DFT results

RPBE//rev-vdW-DF2 run on reaction MoHCp(CO)3* → MoH(CO)3* + (Cp)* on Mo(110) precovered with 9.1 CO per nm², lateral cell area: 1.75 nm² (remark: only an estimate, as no saddle converged; the clean surface's value is doubtful) finished: transition-state destabilization relative to the clean surface, both energies referenced to the gas (positive = less stable) = 3.87 eV
RPBE//rev-vdW-DF2 run on reaction Ru(C2H5)Cp(CO)2* → Ru(cyclo[CCHCHCHCH])(C2H5)(CO)2* + H* on Ru(10-15) precovered with 8.9 O per nm², lateral cell area: 1.69 nm² (remark: the layer has a lower arrangement that the search missed; the layer rearranges into a higher form than its reference, and a lower one may exist; the search may have missed a lower arrangement of the layer; it binds differently on the clean surface) finished: transition-state destabilization relative to the clean surface, both energies referenced to the gas (positive = less stable) = 1.14 eV
optB88-vdW//rev-vdW-DF2 run on reaction Rh(CH2CHCHCH2)(Cp)* → Rh(cyclo[CCHCHCHCH])(CH2CHCHCH2)* + H* on Rh(211) precovered with 7.9 NH per nm², lateral cell area: 1.78 nm² (remark: the same calculation in rev-vdW-DF2 missed its lab check on clean surfaces' barriers; it binds differently on the clean surface) finished: transition-state destabilization relative to the clean surface, both energies referenced to the gas (positive = less stable) = 2.93 eV
RPBE//rev-vdW-DF2 run on the reaction Ir(MeCp)(cod)* + O* → Ir(MeCp)* + cyclo[CH(O)CH2CH2CHCHCH2CH2CH]* on Ir(111) precovered with 7.4 O per nm², 1.61 nm² cell, cod: 1,5-cyclooctadiene (remark: the clean surface's value is doubtful; DFT didn't follow the whole path; it binds differently on the clean surface; the clean surface's cell may differ in width) finished: transition-state destabilization relative to the clean surface, both energies referenced to the gas (positive = less stable) = 0.88 eV
r2SCAN+rVV10//rev-vdW-DF2 run on reaction Co(Me-amd)2* → Co(CH3NC(CH3)NCH2)(Me-amd)* + H* on Co/Si-terminated CoSi(100) precovered with 5.1 CH3 per nm², 1.56 nm² cell, Me-amd: N,N'-dimethylacetamidinate (remark: the same calculation in rev-vdW-DF2 missed its lab check on clean surfaces' barriers; the clean surface was searched harder than the layer; the slab's lower magnetic state isn't used; may be bound too weakly, as this method favours another spin; it binds differently on the clean surface) finished: transition-state destabilization relative to the clean surface, both energies referenced to the gas (positive = less stable) = 2.59 eV